Computed values

YNi₉Si₃ [No. 12] by r²SCAN (remark: metallic, and in good metals electrons carry most of the heat) → B/G 2.31, P-wave velocity V_P 6.37 km s⁻¹, shear sound velocity 3.34 km s⁻¹, mean acoustic wave velocity 3.73 km s⁻¹, Debye temperature θ_D 488 K, minimum lattice contribution to the thermal conductivity 1.4 W/m·K
EuMn₂O₃ [No. 164] by r2SCAN+U → Re ε_r at 633 nm wavelength 3.7, ε″(633 nm) 1.3